First-principles data

Crystal & Space group & System & Method & Remark & Result \\
\hline
NbTi3Si4 & Pmmm & neutral Si vacancy (site 2 of 2), 32-atom cell, from the pure elements & PBE & doubtful: it includes the strain energy of another functional's geometry & formation energy 1.7 eV \\
ordered TiSi$_{0.5}$Ge$_{1.5}$ (100) surface & C2 & film thickness 6.4 Å & PBE & - & density of states within about 0.2 eV of the Fermi level 0.691 states/eV per atom \\
PbZrS$_2$F$_2$ & - & neutral antisite Zr on the Pb sublattice in a sheet, calculated in a cell of 24 atoms & PBE & - & net spin moment of the cell 2 μB; largest spin moment on one atom 0.753 μB \\
Fe5Co4Ni & P4/mmm & (110) surface, 7.9 Å film & r2SCAN & - & work function 4.9 eV \\